Crystal, Space group, Method, Lowest zero-momentum exciton energy EX (G0W0/BSE) [eV], Calculated excitonic binding energy entering the optical bandgap [eV]
Hg₅S₄O₁₄, C2, G0W0 with the Bethe-Salpeter equation (from r2SCAN), 3.87, 0.71